DFT results

formula	theory	result
I4/mcm Ta2B(101) on P21/c SrNb2O6(010)	r2SCAN+rVV10	shortest distance across the interface 1.96 Å; interface dipole 0.217 eV
Cmcm ZrSi2(001) on P-3m1 AgScSe2(10-12)	r2SCAN+rVV10	shortest distance across the interface 2.41 Å; interface dipole -0.0609 eV
P6/mmm HfB2(10-11) on P4/nmm AcOBr(001)	r2SCAN+rVV10	shortest distance across the interface 3.04 Å; interface dipole 0.666 eV
Fm-3m TiC(100) on R-3m SrZrN2(10-14)	r2SCAN+rVV10	shortest distance across the interface 2.06 Å; interface dipole 1.74 eV
film of hexagonal ruthenium(101̄0) on cubic iron monosilicide (100)	r2SCAN+rVV10	shortest distance across the interface 2.25 Å; interface dipole 0.253 eV
film of fcc gold(110) on tetragonal silver indium sulfide (110)	r2SCAN+rVV10	shortest distance across the interface 2.38 Å; interface dipole -0.381 eV
film of cubic cobalt disilicide (110) on tetragonal barium orthostannate (001)	r2SCAN+rVV10	shortest distance across the interface 1.77 Å; interface dipole 2.22 eV
film of hexagonal Ta₅N₆(101̄0) on orthorhombic Ca₃VN₃(100)	r2SCAN+rVV10	shortest distance across the interface 2.10 Å; interface dipole 2.01 eV
film of cubic cobalt disilicide (111) on orthorhombic Ag₃PSe₄(110)	r2SCAN+rVV10	shortest distance across the interface 2.29 Å; interface dipole 0.0546 eV
Fm-3m Ca(111) on P-6m2 InSe(0001)	r2SCAN+rVV10	shortest distance across the interface 2.82 Å; interface dipole -2.50 eV
Fm-3m Au(111) on Pmn21 Ag3PSe4(010)	r2SCAN+rVV10	shortest distance across the interface 2.56 Å; interface dipole 0.234 eV
film of tetragonal dinickel boride (211) on orthorhombic sodium tetrafluoroaluminate (010)	r2SCAN+rVV10	shortest distance across the interface 2.40 Å; interface dipole 1.12 eV
film of monoclinic gallium oxide (100) on cubic carbon(111)	r2SCAN+rVV10	shortest distance across the interface 1.41 Å
film of orthorhombic arsenic pentoxide (100) on cubic strontium selenide (100)	r2SCAN+rVV10	shortest distance across the interface 2.38 Å
film of L12 HfIr₃(100) on cubic barium sulfide (100)	r2SCAN+rVV10	shortest distance across the interface 2.52 Å; interface dipole 2.97 eV
film of body-centered tetragonal indium(110) on aragonite-type neodymium orthoborate (101), coincidence cell 2	r2SCAN+rVV10	shortest distance across the interface 2.27 Å; interface dipole 1.14 eV
film of tetragonal dititanium nitride (111) on tetragonal AlInAs₂(112) [zincblende (110)]	r2SCAN+rVV10	shortest distance across the interface 2.48 Å; interface dipole 0.0850 eV
film of cubic tantalum nitride (100) on cubic gallium antimonide (100)	r2SCAN+rVV10	shortest distance across the interface 2.55 Å; interface dipole -1.26 eV
film of cubic cobalt disilicide (111) on monoclinic bismuth vanadate (110)	r2SCAN+rVV10	shortest distance across the interface 1.69 Å; interface dipole 0.970 eV
P-3m1 CaMg2Bi2(10-11) on Fddd BaAu2P4(001)	r2SCAN+rVV10	shortest distance across the interface 2.56 Å
film of hexagonal beryllium(101̄1) on tetragonal SrCu₂O₂(100)	r2SCAN+rVV10	shortest distance across the interface 1.52 Å; interface dipole 1.27 eV
film of monoclinic hafnium tritelluride (001) on rhombohedral alumina(0001)	r2SCAN+rVV10	shortest distance across the interface 2.85 Å; interface dipole -0.809 eV
film of cubic cadmium telluride (111)B on trigonal gallium phosphate (0001)	r2SCAN+rVV10	shortest distance across the interface 2.19 Å
film of CsCl-type TbZn(110) on trirutile magnesium bismuthate (110)	r2SCAN+rVV10	shortest distance across the interface 1.96 Å; interface dipole -2.93 eV